BN in F-43m, C on N's site next to a vacancy of B, charge 0, spin 1, about C3v symmetry
functional: DD-PBE0 on HSE06 geometries
summed spin population Σρ(B): -0.03 electrons
summed spin population Σρ(C): -0.08 electrons
summed spin population Σρ(N): 2.11 electrons